DFT results

| Compound | Symmetry | System | Method | Result | measured |
|---|---|---|---|---|---|
| BaGe2O5 | C2/m | - | r²SCAN | calculated density 6.04 g/cc; cohesive energy per atom 5.23 eV per atom | - |
| MoSeS | P3m1 | - | r²SCAN+rVV10 | calculated density 5.92 g/cc; cohesive energy per atom 4.77 eV per atom | - |
| In32As2Te15S31 | Cm | without spin polarization | HSEsol | calculated density 4.43 g/cc | - |
| CoLuTlTeO7 | Imma | - | r²SCAN+U | calculated density 8.34 g/cc | - |
| Mo2KO5 | P-1 | - | r²SCANh | calculated density 5.05 g/cc; E_hull (compound itself excluded from the hull) 137 meV/atom | - |
| TmLuO4 | P21/m | - | r²SCAN | calculated density 9.26 g/cc; E_hull (compound itself excluded from the hull) 18 meV/atom | - |
| Be2GeSiAs4 | I-4 | - | r²SCAN+rVV10 | calculated density 4.53 g/cc; E_hull (compound itself excluded from the hull) 0 meV/atom; cohesive energy per atom 3.88 eV per atom | - |
| CdSnO3 | Pnma | - | r²SCAN | calculated density 7.65 g/cc; E_hull (compound itself excluded from the hull) 9 meV/atom; cohesive energy per atom 4.21 eV per atom | density = 7.615 g/cm³ (perovskite type, X-ray cell volume) |
| NaGaSi2O6 | P43212 | - | r²SCAN | calculated density 3.09 g/cc; E_hull (compound itself excluded from the hull) 34 meV/atom; cohesive energy per atom 5.69 eV per atom | - |
| Pb6Zr15N10 | P-3m1 | - | r²SCAN | calculated density 8.85 g/cc; E_hull (compound itself excluded from the hull) 50 meV/atom; N(E_F) 0.39 per eV per atom | - |
| Ti20La3N30 | P2/m | - | r²SCAN | calculated density 4.54 g/cc; E_hull (compound itself excluded from the hull) 48 meV/atom; cohesive energy per atom 6.34 eV per atom; N(E_F) 0.20 per eV per atom | - |
| UTlO3 | Pm-3m | - | r²SCAN | calculated density 10.04 g/cc; E_hull (compound itself excluded from the hull) -59 meV/atom; cohesive energy per atom 5.98 eV per atom | - |
| Li2CdSe2 | P42/nmc | - | r²SCAN+rVV10 | calculated density 4.27 g/cc; E_hull (compound itself excluded from the hull) 55 meV/atom; cohesive energy per atom 3.08 eV per atom | - |
| Pb2Ca3As2Se2 | P-3m1 | - | r²SCAN+rVV10 | calculated density 5.70 g/cc; cohesive energy per atom 4.11 eV per atom | - |
| CoHf3Si3 | C2/m | - | r²SCAN | calculated density 10.15 g/cc; E_hull (compound itself excluded from the hull) 0 meV/atom; cohesive energy per atom 6.25 eV per atom; N(E_F) 0.35 per eV per atom | - |
| V2CuK2O8 | P21212 | - | r²SCAN+U | calculated density 3.05 g/cc; E_hull (compound itself excluded from the hull) 142 meV/atom | - |